Computed values

We ran r²SCAN+rVV10 on Cs<sub>3</sub>NbCl<sub>7</sub> (No. 127) and found that its volume is 32.6 Å³ per atom.
We ran r²SCAN on Cu2NiSnSe4 (C2) and found that its largest spin moment within a sphere is 1.18 μB.
We ran r²SCAN+U on CsRb2UO4 (C2/m) and found that its nearest neighbours (U–O) is 2.02 Å, its nearest neighbours (Rb–O) is 2.75 Å and its nearest neighbours (Cs–O) is 3.00 Å.
When C<sub>12</sub>H<sub>14</sub>N<sub>2</sub>S<sub>6</sub> (No. 2) is calculated with r²SCAN+rVV10, the electrons per atom (filled shells, C 2p) is 2.7, the band centre from the valence band top (filled shells, C 2p) is -5.35 eV, the electrons per atom (filled shells, H 1s) is 0.7, the band centre from the valence band top (filled shells, H 1s) is -5.16 eV, the electrons per atom (filled shells, N 2p) is 3.0 and the band centre from the valence band top (filled shells, N 2p) is -6.55 eV.
We ran r²SCAN on Sr11Ca3 (Immm) and found that its formation energy is 0.06 eV per atom.
When Cs<sub>3</sub>Co<sub>2</sub>Br<sub>8</sub> (No. 166) is calculated with r²SCAN+U+rVV10, the volume is 35.8 Å³ per atom.
We ran r²SCAN on Nb<sub>3</sub>B<sub>2</sub> (No. 127) and found that its mean interband ε2 from 800 to 2500 nm is 36.
We ran r²SCAN+rVV10 on (NH<sub>4</sub>)<sub>4</sub>(HTeOF<sub>3</sub>)(HTeSO<sub>5</sub>F<sub>3</sub>)(SO<sub>4</sub>) (No. 1) and found that its mean Bader basin volume (N) is 15.4 Å³, its mean Bader basin volume (H) is 2.5 Å³, its mean Bader basin volume (Te) is 15.6 Å³, its mean Bader basin volume (S) is 3.5 Å³, its mean Bader basin volume (O) is 16.1 Å³ and its mean Bader basin volume (F) is 16.4 Å³.